Task: estimate the PET-OMat-S (machine-learned potential) result for In$_2$AlN$_2$As (Pm) (remark: without LO-TO splitting).
Answer: top zone-centre optical mode 602 cm-1